First-principles data

Formula  Space group  System  Method  Remark  Density of states N(E) averaged over approximately E_F ± 0.2 eV [states/eV per atom]
PdGaAl  I4mm  (100) surface, 6.7 Å film  DFT-HSE06  -  0.346
RhPt4(10-11) surface  R-3m  4.8 Å thick film  r2SCAN+rVV10+SOC  -  1.536
SrYGa4(100) surface  I-4m2  4.2 Å thick film  DFT-r2SCAN  -  0.679
PdNiAuIn2  P3m1  (11-20) surface, 8.7 Å film  SCAN+rVV10  doubtful  0.498